{"formula": "MoCl5···Si(NH2)4 reactant complex leading to Mo(NHSi(NH2)3)Cl4 and HCl in the gas phase", "case": "doublet; second reactant: a molecular model of an amino group; surface modeled: silicon nitride", "xc": "ωB97M-V//ωB97X-D3(BJ)", "remark": "not checked against measurements", "enthalpy at 298 K relative to the separated reactants [kJ/mol]": -112.4}
{"formula": "product complex of the gas-phase reaction WF6 + Si(OH)(CH3)(OSiH3)2 → W(OSi(CH3)(OSiH3)2)F5 + HF", "case": "singlet; second reactant: a molecular model of a silanol beside a methyl; surface modeled: a low-k organosilicate", "xc": "PBE0-D3(BJ)//ωB97X-D3(BJ)", "remark": "not checked against measurements", "enthalpy at 298 K relative to the separated reactants [kJ/mol]": -51.1}
{"formula": "reactant complex of the gas-phase ligand exchange Ni(CH2CHCH2)Cp + Zn(C2H5)2 → Ni(C2H5)Cp + Zn(CH2CHCH2)(C2H5)", "case": "singlet", "xc": "PBE0-D3(BJ)//ωB97X-D3(BJ)", "remark": "not checked against measurements", "enthalpy at 298 K relative to the separated reactants [kJ/mol]": -20.6}
{"formula": "gas-phase WCl6···AlI3 adduct formed prior to ligand exchange to WCl5I and AlClI2", "case": "singlet", "xc": "ωB97M-V//ωB97X-D3(BJ)", "remark": "not checked against measurements", "enthalpy at 298 K relative to the separated reactants [kJ/mol]": -46.7}
{"formula": "SiH(OCH3)3···AlH2(CH3O) product complex formed by gas-phase ligand exchange between Si(OCH3)4 and AlH3", "case": "singlet", "xc": "PBE0-D3(BJ)//ωB97X-D3(BJ)", "remark": "not checked against measurements", "enthalpy at 298 K relative to the separated reactants [kJ/mol]": -124.7}
{"formula": "gas-phase Al(CH3)3···AlI3 adduct formed prior to ligand exchange to Al(CH3)2I and Al(CH3)I2", "case": "singlet", "xc": "ωB97M-V//ωB97X-D3(BJ)", "remark": "not checked against measurements", "enthalpy at 298 K relative to the separated reactants [kJ/mol]": -43.7}
{"formula": "reactant complex of the gas-phase oxidative addition Rh(acac) + HI → RhH(acac)I", "case": "triplet; acac: acetylacetonate", "xc": "PBE0-D3(BJ)//ωB97X-D3(BJ)", "remark": "not checked against measurements; a ground state's spin is unsure", "enthalpy at 298 K relative to the separated reactants [kJ/mol]": -77.5}
{"formula": "reactant complex of the gas-phase reaction CoCp(CO) + SiH3OH → CoH(OSiH3)Cp(CO)", "case": "triplet; second reactant: a molecular model of a lone silanol, in its smallest model; surface modeled: silica", "xc": "r²SCAN-D4//ωB97X-D3(BJ)", "remark": "not checked against measurements", "enthalpy at 298 K relative to the separated reactants [kJ/mol]": -28.4}
{"formula": "reactant complex of the gas-phase reaction Ti(N(CH3)2)4 + Si(OH)(NH2)3 → Ti(OSi(NH2)3)(N(CH3)2)3 + HN(CH3)2", "case": "singlet; second reactant: a molecular model of a silanol on nitride; surface modeled: silicon nitride", "xc": "r²SCAN-D4//ωB97X-D3(BJ)", "remark": "not checked against measurements", "enthalpy at 298 K relative to the separated reactants [kJ/mol]": -39.0}
{"formula": "ligand-exchange intermediate for CuCl(g) + Al(C2H5)3(g) → Cu(C2H5)(g) + Al(C2H5)2Cl(g)", "case": "singlet, with both the old and the new bonds", "xc": "PW6B95-D3(BJ)//ωB97X-D3(BJ)", "remark": "not checked against measurements", "enthalpy at 298 K relative to the separated reactants [kJ/mol]": -163.2}
{"formula": "reactant complex of the gas-phase oxidative addition Ir(acac)(CO) + SiH2Cl2 → IrH(SiHCl2)(acac)(CO)", "case": "singlet; acac: acetylacetonate", "xc": "PBE0-D3(BJ)//ωB97X-D3(BJ)", "remark": "not checked against measurements", "enthalpy at 298 K relative to the separated reactants [kJ/mol]": -100.9}
{"formula": "entrance complex for the HfI3 + SiH3I abstraction channel of the gas-phase HfI4 + SiH3 reaction", "case": "doublet", "xc": "r²SCAN-D4//ωB97X-D3(BJ)", "remark": "not checked against measurements; strong spin-orbit coupling is left out", "enthalpy at 298 K relative to the separated reactants [kJ/mol]": -34.1}
{"formula": "the reactant complex of the gas-phase reaction HfCpCl3 + SiH3NHSiH3 → Hf(N(SiH3)2)Cl3 + CpH", "case": "singlet; second reactant: a molecular model of an imide bridge; surface modeled: silicon nitride", "xc": "ωB97M-V//ωB97X-D3(BJ)", "remark": "not checked against measurements", "enthalpy at 298 K relative to the separated reactants [kJ/mol]": -36.0}
{"formula": "an intermediate of the gas-phase ligand exchange HfCl4 + Al(C2H5)3 → Hf(C2H5)Cl3 + Al(C2H5)2Cl", "case": "singlet, with both the old and the new bonds", "xc": "PW6B95-D3(BJ)//ωB97X-D3(BJ)", "remark": "not checked against measurements", "enthalpy at 298 K relative to the separated reactants [kJ/mol]": -98.4}
{"formula": "gas-phase AlCl3···AlH(CH3)2 adduct formed prior to ligand exchange to AlHCl2 and Al(CH3)2Cl", "case": "singlet", "xc": "PW6B95-D3(BJ)//ωB97X-D3(BJ)", "remark": "not checked against measurements", "enthalpy at 298 K relative to the separated reactants [kJ/mol]": -124.2}
{"formula": "pre-reaction adduct in the vapor-phase ligand substitution InF3 + SiH3N(CH3)2 → In(N(CH3)2)F2 + SiH3F", "case": "singlet", "xc": "ωB97M-V//ωB97X-D3(BJ)", "remark": "not checked against measurements", "enthalpy at 298 K relative to the separated reactants [kJ/mol]": -140.2}